Mn2FePt2Ni7 (space group Cmmm), point defect V_{Ni}^{×} (next to 2 Fe, 2 Mn and 8 Ni), 24-atom host supercell by SOGGA11 -> DOS within ~0.4 eV of EF 1.091 states/eV per atom, spin polarization P close to the Fermi level -0.72 %, total spin magnetic moment of the cell 27.99 μ_B, maximum local spin moment 3.391 μ_B